Simulation summary

* ordered Ge$_2$Sn$_{0.5}$Si$_{0.5}$N$_4$ [R3m], under biaxial strain of -0.5% in the (0001) plane: PET-OMat-S+D3(BJ) (machine-learned potential) elastic strain energy 0.920 meV/atom, mean biaxial stress (tension positive) -2.885 GPa
* ordered Hf$_{0.25}$Ti$_{0.75}$O$_2$ [C222], under uniaxial strain of -1.2% in the [010] direction: GFN1-xTB (tight binding) elastic strain energy 0.327 meV/atom, uniaxial stress (tension positive) -0.792 GPa
* delafossite PtCoO$_2$, under biaxial strain of -0.75% in the (11-20) plane: PBEsol elastic strain energy 2.279 meV/atom, mean biaxial stress (tension positive) -4.322 GPa, Fermi-surface average of v$_F$ 6.264 10⁵ m/s
* GaAl5P3Sb3 [Cm], +2% uniaxial strain along [010], other dimensions held: LDA elastic strain energy 3.292 meV/atom, uniaxial stress (tension positive) 2.236 GPa
* ordered Hf$_{0.25}$Zr$_{0.25}$Ti$_{0.5}$O$_2$ [P422], under uniaxial strain of -4.5% in the [110] direction: MACE-MPA-0 (machine-learned potential) elastic strain energy 9.561 meV/atom, uniaxial stress (tension positive) -6.568 GPa
* 6H-zinc monosulfide, under biaxial strain of -3% in the (0001) plane: PET-OMat-S (machine-learned potential) elastic strain energy 17.50 meV/atom, mean biaxial stress (tension positive) -4.782 GPa
* Mo$_4$AlC$_3$ [P6$_3$/mmc], +3% [11-20] uniaxial strain, lateral dimensions fixed: PET-OMAD-S (machine-learned potential) elastic strain energy 10.29 meV/atom, uniaxial stress (tension positive) 9.211 GPa
* MgAgAs-type ErNiSb, under biaxial strain of -2.25% in the (001) plane: PET-OMat-S (machine-learned potential) elastic strain energy 15.28 meV/atom, mean biaxial stress (tension positive) -5.518 GPa
* RbH$_8$InN$_4$ [P4/n], under biaxial strain of -0.75% in the (001) plane: PBEsol elastic strain energy 0.160 meV/atom, mean biaxial stress (tension positive) -0.068 GPa
* Mo$_6$PtAl [Pm-3], under uniaxial strain of +3% in the [110] direction: PET-OMat-S (machine-learned potential) elastic strain energy 8.848 meV/atom, uniaxial stress (tension positive) 6.153 GPa
* Ga$_2$CS [R3m], +2% [0001] uniaxial strain, lateral dimensions fixed: PBEsol (remark: doubtful) elastic strain energy 2.484 meV/atom
* Ba2Ag2PBi [P-6m2], +1.5% biaxial strain in the (11-20) plane, other dimensions held: PET-MAD-S 1.6 (machine-learned potential) elastic strain energy 3.591 meV/atom, mean biaxial stress (tension positive) 1.266 GPa
* cubic strontium nickel tungstate [Fm-3m], -2.4% biaxial strain in (111), no Poisson relaxation: MACE-MPA-0 (machine-learned potential) elastic strain energy 17.59 meV/atom, mean biaxial stress (tension positive) -9.837 GPa
* cubic scandium(III) nitride, under biaxial strain of -3% in the (001) plane: PET-OMat-S (machine-learned potential) elastic strain energy 30.84 meV/atom, mean biaxial stress (tension positive) -15.39 GPa
* CuIn$_2$Se$_3$Br [P1], under uniaxial strain of +2% in the [100] direction: PBE elastic strain energy 0.454 meV/atom, uniaxial stress (tension positive) 0.324 GPa
* YSc$_3$Al$_3$N$_7$ [R3m], +3.6% biaxial strain in (0001), no Poisson relaxation: PET-MAD-S 1.6 (machine-learned potential) elastic strain energy 42.07 meV/atom, mean biaxial stress (tension positive) 16.70 GPa